Relaxed structures from a DFT study of Be on Ga's site at the perfect screw dislocation in GaAs (F-43m)

They can include metastable forms and reference structures, such as a clean host or a free molecule. Learned potentials proposed many of the starting structures, and made any amorphous part.

The defect in the dipole's cell (As288BeGa287, charge -1), relaxed in r2SCAN:
576
Lattice="21.2493 -19.6576 2.0034 20.655 19.6576 -2.0062 0 0 16.0337" pbc="T T T"
Ga 30.112 10.223 -0.979
As 27.786 9.44 -0.764
Ga 13.841 6.895 -0.677
As 13.844 9.347 -0.741
As 25.471 6.182 -0.584
Ga 16.157 10.182 -0.589
Ga 23.126 10.261 -0.574
Ga 25.431 13.555 -0.596
As 18.511 6.125 -0.508
Ga 20.822 6.967 -0.498
As 20.812 9.422 -0.53
As 16.156 12.635 -0.543
As 23.115 12.718 -0.504
Ga 18.463 13.479 -0.46
Ga 18.539 3.673 -0.37
As 18.44 15.932 -0.304
Ga 20.736 16.787 -0.282
Ga 40.71 0.402 0.033
As 20.652 19.237 -0.02
Ga 33.77 0.298 0.114
Ga 5.783 0.484 0.115
As 25.708 -3.636 0.37
Ga 14.12 -2.954 0.378
Ga 28.031 -2.799 0.44
As 5.685 2.924 0.387
Ga 35.973 3.611 0.449
As 31.608 -0.716 0.531
As 33.669 2.749 0.619
Ga 8 3.7 0.62
As 11.852 -3.884 0.692
As 8.008 6.165 0.732
As 30.426 -6.938 0.845
Ga 11.811 -6.3 0.771
Ga 31.303 6.924 0.89
As 10.34 9.401 0.986
As 31.292 9.389 0.972
As 9.461 -6.977 1.117
Ga 10.329 6.944 1.063
Ga 28.959 3.698 1.247
As 28.974 6.154 1.175
Ga 12.68 10.148 1.238
Ga 32.76 -6.206 1.253
As 12.724 2.787 1.328
Ga 26.62 10.272 1.275
As 32.751 -3.769 1.351
As 15.017 6.092 1.375
Ga 24.303 6.996 1.43
As 17.325 9.379 1.432
As 24.298 9.453 1.411
As 26.618 12.735 1.358
Ga 7.038 -2.768 1.53
As 26.648 2.911 1.538
Ga 15.029 3.636 1.516
As 21.99 6.158 1.512
Ga 17.332 6.924 1.474
Ga 19.637 10.219 1.477
As 19.626 12.673 1.538
Ga 14.995 13.438 1.462
Ga 21.934 13.516 1.527
As 4.738 -3.642 1.588
Ga 22.013 3.703 1.643
Ga 35.043 -2.939 1.653
As 10.708 -0.567 1.66
As 19.709 2.853 1.668
As 21.898 15.969 1.692
Ga 12.942 0.371 1.914
Ga 26.735 0.471 1.888
As 17.5 -0.451 2.015
As 24.435 -0.384 1.96
Ga 2.275 0.439 2.01
Ga 19.793 0.405 1.954
As 35.012 -0.487 2.05
As 6.952 -0.333 2.099
Ga 37.288 0.368 2.084
As 20 -16.804 2.301
Ga 22.303 -15.952 2.312
As 22.211 -3.68 2.279
Ga 17.568 -2.903 2.268
Ga 24.519 -2.827 2.317
As 22.284 -13.496 2.446
As 19.929 -6.982 2.438
Ga 22.242 -6.135 2.44
As 15.267 -3.753 2.4
As 37.178 2.817 2.402
Ga 4.53 3.734 2.409
Ga 17.625 -12.741 2.496
Ga 24.595 -12.656 2.517
As 17.623 -10.282 2.543
As 24.597 -10.197 2.545
Ga 19.937 -9.439 2.491
Ga 15.278 -6.208 2.536
As 15.312 -13.582 2.596
As 26.922 -6.893 2.599
As 29.273 -3.605 2.597
Ga 10.609 -2.914 2.611
Ga 26.911 -9.349 2.676
As 9.172 3.014 2.722
Ga 32.459 3.583 2.736
Ga 12.965 -9.488 2.756
As 12.968 -7.035 2.771
Ga 29.256 -6.074 2.78
As 32.467 6.061 2.832
Ga 30.116 10.234 3.026
Ga 9.07 0.609 3.069
As 11.523 6.109 3.138
Ga 8.29 -6.104 3.184
As 30.144 2.779 3.159
Ga 11.521 3.643 3.228
Ga 27.798 6.974 3.221
As 27.791 9.438 3.238
As 33.945 -7.074 3.252
Ga 31.582 -2.882 3.339
Ga 13.846 6.908 3.346
As 13.841 9.361 3.291
As 8.313 -3.631 3.363
As 25.472 6.182 3.421
Ga 16.158 10.184 3.427
Ga 23.121 10.254 3.433
Ga 25.426 13.547 3.404
Ga 25.483 3.729 3.548
As 18.502 6.115 3.501
Ga 20.815 6.958 3.51
As 20.807 9.414 3.478
As 16.153 12.636 3.479
As 23.112 12.709 3.502
As 36.242 -3.77 3.622
As 16.214 2.814 3.581
Ga 18.527 3.659 3.639
Ga 18.46 13.48 3.557
Ga 38.533 -2.911 3.731
Ga 3.542 -2.832 3.655
Be 29.915 0.666 3.738
As 23.18 2.887 3.661
As 18.433 15.934 3.72
Ga 20.729 16.79 3.737
As 27.959 -0.318 3.93
Ga 23.252 0.436 3.921
As 38.501 -0.461 4.016
As 3.38 -0.393 3.999
As 20.968 -0.423 3.969
Ga 16.261 0.374 3.959
Ga 40.774 0.403 4.037
As 20.649 19.239 4.029
As 13.933 -0.481 4.065
Ga 5.647 0.442 4.08
Ga 33.894 0.359 4.12
Ga 21.037 -2.872 4.25
As 23.477 -16.769 4.292
Ga 18.826 -15.993 4.34
As 18.736 -3.727 4.285
Ga 18.761 -6.182 4.435
As 25.71 -3.629 4.383
Ga 14.076 -2.926 4.385
As 31.637 -0.547 4.385
As 5.707 2.91 4.397
As 18.805 -13.536 4.479
As 25.762 -13.469 4.528
Ga 21.116 -12.692 4.46
As 21.109 -10.235 4.497
Ga 23.424 -9.392 4.532
As 16.451 -7.026 4.525
As 23.419 -6.934 4.47
Ga 28.022 -2.765 4.461
Ga 35.989 3.63 4.466
Ga 14.135 -12.783 4.645
Ga 16.452 -9.483 4.563
Ga 25.737 -6.089 4.558
As 33.687 2.786 4.648
Ga 28.075 -12.647 4.698
As 14.14 -10.325 4.711
As 28.08 -10.195 4.703
As 11.743 -3.665 4.676
Ga 7.995 3.838 4.68
Ga 11.758 -6.152 4.77
As 7.987 6.26 4.756
Ga 30.408 -9.414 4.935
As 30.42 -6.96 4.852
Ga 31.287 6.922 4.888
As 10.34 9.418 4.997
As 31.288 9.388 4.974
As 9.452 -6.956 5.129
Ga 10.334 6.962 5.07
Ga 32.771 -6.285 5.22
Ga 28.97 3.661 5.224
As 28.968 6.132 5.182
As 32.806 -3.871 5.287
Ga 12.667 10.189 5.265
Ga 26.611 10.274 5.272
As 12.718 2.737 5.368
As 15.012 6.075 5.391
Ga 24.301 6.99 5.436
As 17.325 9.374 5.445
As 24.295 9.447 5.417
As 26.604 12.73 5.364
Ga 7.056 -2.809 5.505
Ga 15.027 3.611 5.537
As 21.988 6.155 5.518
Ga 17.329 6.917 5.486
Ga 19.639 10.217 5.487
As 19.631 12.673 5.549
Ga 14.981 13.446 5.478
Ga 21.941 13.52 5.535
As 4.743 -3.656 5.59
Ga 35.074 -2.963 5.632
As 26.642 2.91 5.55
Ga 22.011 3.7 5.648
Ga 9.033 0.559 5.677
As 19.707 2.851 5.672
As 21.909 15.975 5.701
Ga 26.674 0.461 5.841
Ga 19.785 0.401 5.923
As 17.5 -0.46 5.958
As 35.131 -0.515 5.996
As 6.825 -0.387 6.032
As 24.388 -0.389 5.963
Ga 12.847 0.331 6.129
Ga 2.282 0.44 6.068
Ga 37.372 0.369 6.058
As 20.01 -16.806 6.307
Ga 22.309 -15.956 6.318
As 22.202 -3.685 6.291
Ga 17.56 -2.909 6.261
Ga 24.506 -2.83 6.324
As 15.261 -3.761 6.379
As 37.193 2.809 6.403
Ga 4.529 3.734 6.393
As 22.288 -13.501 6.453
Ga 17.629 -12.733 6.506
Ga 24.598 -12.658 6.527
Ga 19.936 -9.437 6.502
As 19.926 -6.982 6.451
Ga 15.276 -6.216 6.53
Ga 22.238 -6.139 6.451
As 15.318 -13.569 6.615
As 17.623 -10.277 6.556
As 24.591 -10.205 6.552
As 26.903 -6.925 6.604
As 29.234 -3.658 6.592
Ga 12.959 -9.488 6.729
Ga 26.909 -9.38 6.679
As 12.959 -7.031 6.717
As 9.168 2.874 6.655
Ga 29.227 -6.111 6.782
Ga 10.607 -3.015 6.823
Ga 32.432 3.627 6.765
As 32.46 6.097 6.839
As 31.657 -0.612 6.926
Ga 30.109 10.228 7.031
As 10.692 -0.589 7.082
As 11.507 6.109 7.141
Ga 8.269 -6.112 7.202
Ga 31.579 -3.035 7.188
As 30.106 2.869 7.232
Ga 11.478 3.646 7.204
Ga 27.779 7 7.201
As 27.781 9.452 7.233
As 33.913 -7.021 7.293
As 13.836 9.362 7.296
As 8.271 -3.654 7.401
As 25.467 6.179 7.427
Ga 13.837 6.905 7.35
Ga 16.154 10.186 7.436
Ga 23.128 10.26 7.44
Ga 25.433 13.555 7.415
As 18.514 6.123 7.511
Ga 20.825 6.964 7.519
As 20.815 9.419 7.488
As 16.147 12.64 7.488
As 23.118 12.716 7.512
As 36.213 -3.763 7.646
As 16.241 2.815 7.597
Ga 18.54 3.67 7.647
Ga 25.484 3.724 7.563
Ga 18.456 13.48 7.564
Ga 38.507 -2.908 7.749
Ga 3.556 -2.824 7.659
As 23.173 2.888 7.67
As 18.425 15.933 7.726
Ga 20.724 16.786 7.742
As 27.747 -0.404 7.906
Ga 33.795 0.301 7.921
Ga 23.206 0.438 7.923
As 14.185 -0.504 8.05
As 3.481 -0.381 8.025
As 20.916 -0.42 7.977
Ga 16.428 0.379 7.96
As 20.634 19.234 8.022
As 38.437 -0.463 8.063
Ga 40.717 0.398 8.068
Ga 5.784 0.486 8.14
Ga 29.95 0.568 8.23
As 23.474 -16.765 8.308
Ga 18.834 -15.992 8.348
As 18.719 -3.721 8.291
Ga 21.021 -2.869 8.256
Ga 18.751 -6.176 8.444
As 25.685 -3.659 8.387
Ga 14.121 -2.954 8.394
As 5.686 2.927 8.407
As 18.808 -13.538 8.484
As 25.764 -13.468 8.541
Ga 21.116 -12.697 8.466
As 21.107 -10.242 8.505
Ga 23.42 -9.401 8.542
As 16.439 -7.015 8.536
As 23.408 -6.948 8.479
Ga 27.998 -2.816 8.476
Ga 35.966 3.602 8.456
Ga 16.446 -9.473 8.573
Ga 25.722 -6.109 8.567
As 33.658 2.731 8.619
Ga 8.002 3.704 8.639
Ga 14.128 -12.751 8.654
Ga 28.071 -12.625 8.743
As 14.125 -10.286 8.718
As 28.077 -10.177 8.731
As 11.852 -3.882 8.707
Ga 11.812 -6.299 8.785
As 8.01 6.171 8.752
As 30.404 -6.944 8.862
Ga 31.29 6.954 8.903
Ga 30.41 -9.402 8.951
As 10.336 9.414 9.007
As 31.293 9.413 8.988
As 9.461 -6.973 9.129
Ga 10.331 6.953 9.083
Ga 32.712 -6.143 9.241
Ga 28.952 3.828 9.221
As 28.942 6.252 9.187
As 32.687 -3.676 9.333
As 12.726 2.787 9.346
Ga 12.659 10.214 9.254
Ga 26.619 10.279 9.282
As 15.02 6.093 9.392
Ga 24.305 6.999 9.442
As 24.3 9.455 9.426
As 26.62 12.74 9.37
Ga 7.04 -2.768 9.546
As 26.662 2.903 9.549
Ga 15.031 3.635 9.534
As 21.993 6.157 9.529
Ga 17.335 6.925 9.492
As 17.327 9.38 9.451
Ga 19.64 10.219 9.494
Ga 14.969 13.472 9.478
Ga 21.935 13.515 9.543
As 4.741 -3.642 9.604
Ga 35.013 -2.921 9.635
As 19.627 12.673 9.555
As 10.712 -0.566 9.676
As 19.708 2.851 9.686
Ga 22.011 3.701 9.66
As 21.897 15.967 9.709
Ga 12.947 0.371 9.931
Ga 26.6 0.43 9.871
As 17.495 -0.454 10.033
As 34.851 -0.489 10
As 24.327 -0.395 9.969
Ga 2.262 0.437 10.041
Ga 19.784 0.404 9.973
As 6.957 -0.332 10.118
Ga 37.174 0.358 10.066
As 20.004 -16.807 10.321
Ga 22.305 -15.953 10.332
As 22.192 -3.691 10.294
Ga 17.569 -2.904 10.286
Ga 24.493 -2.833 10.328
As 15.268 -3.751 10.416
As 37.157 2.807 10.411
Ga 4.529 3.735 10.429
As 22.283 -13.498 10.464
Ga 17.622 -12.746 10.51
Ga 24.594 -12.658 10.536
Ga 19.932 -9.445 10.508
As 19.922 -6.988 10.456
Ga 22.232 -6.143 10.458
As 15.307 -13.587 10.608
As 17.619 -10.286 10.559
As 24.593 -10.201 10.563
As 26.908 -6.901 10.618
Ga 15.28 -6.205 10.553
As 29.254 -3.616 10.598
Ga 10.613 -2.913 10.628
Ga 26.906 -9.353 10.695
Ga 30.104 0.577 10.736
As 9.174 3.016 10.739
Ga 32.466 3.644 10.742
Ga 12.968 -9.477 10.772
As 12.97 -7.026 10.787
Ga 29.235 -6.074 10.797
As 32.48 6.108 10.836
Ga 30.118 10.248 11.045
Ga 9.075 0.61 11.086
Ga 8.292 -6.102 11.199
As 30.123 2.991 11.158
Ga 11.523 3.647 11.245
As 11.524 6.114 11.154
Ga 27.778 7.028 11.238
As 33.897 -6.985 11.272
Ga 31.533 -2.772 11.328
As 13.836 9.382 11.29
As 27.785 9.477 11.261
As 8.317 -3.63 11.379
As 25.469 6.192 11.436
Ga 13.843 6.922 11.353
Ga 16.154 10.199 11.437
Ga 25.431 13.541 11.422
Ga 25.485 3.735 11.533
As 18.507 6.114 11.518
Ga 20.82 6.958 11.527
As 20.812 9.413 11.495
Ga 23.126 10.253 11.45
As 16.143 12.654 11.485
As 23.116 12.708 11.518
As 36.187 -3.735 11.641
As 16.218 2.812 11.598
Ga 18.453 13.489 11.567
Ga 38.488 -2.899 11.748
Ga 3.542 -2.837 11.671
As 23.181 2.892 11.679
Ga 18.53 3.658 11.658
As 18.419 15.943 11.725
Ga 20.719 16.791 11.748
As 27.923 -0.3 11.829
As 38.387 -0.452 12.032
As 3.383 -0.396 12.018
As 20.949 -0.422 11.998
Ga 16.266 0.374 11.981
Ga 23.223 0.442 11.951
As 20.626 19.24 12.026
As 13.937 -0.48 12.084
Ga 33.676 0.279 12.131
Ga 5.649 0.441 12.097
Ga 40.693 0.397 12.056
As 23.475 -16.77 12.314
As 18.736 -3.726 12.304
Ga 21.035 -2.871 12.27
Ga 18.812 -16.004 12.353
As 25.697 -3.628 12.391
Ga 14.079 -2.924 12.403
Ga 27.997 -2.728 12.431
As 31.431 -0.567 12.362
As 5.708 2.91 12.415
As 18.797 -13.545 12.494
As 25.762 -13.467 12.547
Ga 21.109 -12.698 12.477
As 21.105 -10.239 12.515
As 16.454 -7.02 12.543
As 23.415 -6.936 12.488
Ga 18.762 -6.179 12.454
Ga 35.966 3.614 12.474
Ga 16.458 -9.475 12.58
Ga 23.42 -9.394 12.55
Ga 25.733 -6.085 12.578
As 33.667 2.75 12.626
Ga 14.147 -12.761 12.656
Ga 28.076 -12.64 12.717
As 14.148 -10.308 12.726
As 28.082 -10.186 12.722
As 11.746 -3.66 12.694
Ga 7.996 3.839 12.697
Ga 11.762 -6.145 12.788
As 7.989 6.261 12.773
As 30.418 -6.935 12.869
Ga 31.3 6.938 12.905
Ga 30.408 -9.392 12.956
As 10.342 9.425 13.011
As 31.294 9.4 12.993
As 9.454 -6.946 13.148
Ga 10.334 6.968 13.086
Ga 28.938 3.751 13.201
As 28.961 6.198 13.194
Ga 32.742 -6.168 13.27
Ga 12.67 10.198 13.268
Ga 26.612 10.275 13.306
As 32.729 -3.727 13.353
As 12.719 2.737 13.383
As 15.013 6.075 13.395
As 24.296 9.448 13.439
As 26.605 12.73 13.39
Ga 7.059 -2.811 13.52
As 26.643 2.933 13.549
Ga 15.027 3.611 13.549
As 21.99 6.157 13.539
Ga 17.329 6.919 13.498
Ga 24.303 6.992 13.454
As 17.325 9.377 13.452
Ga 19.639 10.219 13.499
Ga 14.981 13.463 13.491
Ga 21.941 13.52 13.548
As 4.747 -3.661 13.605
As 19.63 12.676 13.556
Ga 35.025 -2.921 13.673
Ga 9.037 0.558 13.691
As 19.711 2.852 13.693
Ga 22.015 3.702 13.665
As 21.909 15.976 13.708
Ga 26.707 0.485 13.791
As 17.505 -0.458 13.985
As 6.83 -0.389 14.046
As 24.416 -0.377 13.967
Ga 19.791 0.403 13.959
As 34.955 -0.481 14.064
Ga 12.847 0.331 14.146
Ga 2.267 0.439 14.074
Ga 37.238 0.361 14.1
As 19.992 -16.809 14.325
Ga 22.297 -15.961 14.335
As 22.209 -3.678 14.31
Ga 17.564 -2.906 14.282
Ga 24.514 -2.819 14.337
As 15.264 -3.758 14.398
As 37.169 2.81 14.422
Ga 4.526 3.732 14.408
As 22.284 -13.503 14.47
Ga 17.623 -12.74 14.522
Ga 24.596 -12.655 14.544
Ga 19.936 -9.437 14.52
As 19.929 -6.98 14.469
Ga 15.28 -6.212 14.549
Ga 22.242 -6.134 14.469
As 15.311 -13.578 14.626
As 17.623 -10.28 14.573
As 24.595 -10.199 14.569
As 26.921 -6.904 14.621
As 29.26 -3.602 14.586
Ga 12.965 -9.48 14.746
Ga 26.915 -9.365 14.697
As 12.962 -7.025 14.735
As 9.168 2.873 14.67
Ga 32.515 3.624 14.731
Ga 29.247 -6.064 14.801
Ga 10.608 -3.015 14.842
As 32.476 6.095 14.851
As 10.693 -0.589 15.099
Ga 8.27 -6.112 15.223
As 30.148 2.962 15.15
Ga 11.478 3.645 15.219
As 11.508 6.107 15.154
Ga 27.791 6.984 15.247
As 33.918 -7.012 15.294
Ga 31.553 -2.845 15.331
As 8.271 -3.653 15.42
Ga 30.01 0.584 15.476
As 16.24 2.818 15.612
Ga 25.483 3.729 15.564
As 36.21 -3.745 15.66
Ga 3.558 -2.827 15.671
As 23.18 2.888 15.689
Ga 38.505 -2.902 15.762
As 27.817 -0.366 15.882
As 3.481 -0.382 16.027
As 20.955 -0.413 16.005
Ga 16.425 0.382 15.98
Ga 23.262 0.438 15.952
As 14.184 -0.504 16.069
As 38.427 -0.455 16.058
As 23.469 -16.767 16.322
As 18.728 -3.715 16.311
Ga 21.032 -2.862 16.277
Ga 18.816 -15.997 16.365
As 18.803 -13.54 16.502
Ga 21.113 -12.696 16.482
As 21.11 -10.239 16.522
As 23.42 -6.937 16.496
Ga 18.756 -6.171 16.462
As 25.764 -13.469 16.556
Ga 16.45 -9.469 16.59
Ga 23.425 -9.394 16.558
As 16.444 -7.011 16.553
Ga 25.738 -6.094 16.581
Ga 14.139 -12.747 16.668
As 14.13 -10.283 16.735
As 28.08 -10.175 16.746
Ga 28.071 -12.624 16.759
Ga 30.412 -9.397 16.966
